{"formula": "gas-phase reaction Ti(OMe)3(OiPr) → Ti(OMe)3 + OiPr", "xc": "PBE0-D3(BJ)", "remark": "not checked against measurements", "ΔS(298 K, 1 bar) for the reaction [J/(mol K)]": 188}
{"formula": "C occupying one Si site near the interface between (1-100)-oriented 4H-SiC and its SiO2 overlayer", "case": "1.3 Å deep in the a-SiO2 layer measured from interface 1, bonded to 4 O", "xc": "HSE06", "remark": "one site in one model", "total spin moment in charge state +1 [μB]": 1, "d_min of the C atom (bond to O, q = +1) [Å]": 1.284, "intrinsic atomic orbital charge, C atom, q = +1 [e]": 0.81, "maximum on-site spin moment from Hirshfeld partitioning, on O, charge state +1 [μB]": 0.75}
{"formula": "Mo(acac)3* → Mo(CH3C(O)CC(CH3)O)(acac)2* + H* step on molybdenum (110) bearing 14.3 adsorbed Zn atoms per nm²", "case": "1.75 nm² cell, acac: acetylacetonate", "xc": "rev-vdW-DF2", "remark": "this method missed its lab check on clean surfaces' barriers; the clean surface was searched harder than the layer; it binds differently on the clean surface", "coverage-induced shift of the transition-state energy from its clean-surface value, both relative to the gas phase [eV]": 7.28}
{"formula": "reaction Ir(cyclo[CCH2CH2CHCHCH2CH2CH])* → Ir* + cyclo[CCH2CH2CHCHCH2CH2CH]* on Ir(211) precovered with 3.7 O per nm²", "case": "in-plane cell area 1.09 nm²", "xc": "rev-vdW-DF2", "remark": "this method missed its lab check on clean surfaces' barriers; no saddle, and the path may rise further", "forward barrier on the proposed reaction coordinate, measured from the adsorbed reactant [eV]": 2.60, "height of the proposed path's energy maximum above the individually adsorbed products [eV]": 1.63}